[PBE0-D3(BJ)//ωB97X-D3(BJ)] gas-phase dissociative ionization e⁻ + SiMe3(NEt2) → SiMe3⁺ + NEt2 + 2 e⁻ (remark: not checked against measurements): thermochemical threshold at 0 K = 10.03 eV
[RPBE ΔSCF on r2SCAN+rVV10 geometries] (2×2)-O_fcc/Ir(111) at θ_O = 0.25, surface O atom (bonded to H and 2 Ir; donating an H bond to I; 0.5 Å above the adsorbate-free surface's top heavy atom) beside reacted HI (split into I (on Ir) and H (on O)), coverage 0.98 × 10¹⁴ cm⁻² (remark: its lab check passed, but had no case like this; other products may be lower): BE(O 1s) relative to the Fermi edge with single-line experimental calibration = 530.70 eV
[HSE06+rVV10 on r2SCAN+rVV10 geometries] one Ni atom on free-standing graphene with a divacancy whose 4 rim atoms are replaced by N and O in turn (remark: the same calculation in r2SCAN+rVV10 missed its lab check): E_bind at the most favourable binding site, free-atom reference, positive when bound = 3.92 eV, energy at the most stable site relative to an adatom on the pristine sheet = -3.35 eV
[r2SCAN meta-GGA] elemental silicon in Fd-3m, #227, substitutional V on the Si site at the 30° Shockley partial dislocation, Burgers vector 1/6⟨112⟩, line along ⟨110⟩, glide plane (111), core structure: glide set, with its core atoms paired along the line, one defect per 15.4 Å of line: shortest interatomic distance from V in the bulk crystal (charge state -1) = 2.43 angstrom, Löwdin charge of V in the bulk, charge state -1 = 0.72 e, Hirshfeld-projected atomic moment of vanadium in the bulk for defect charge -1 = 1.90 μB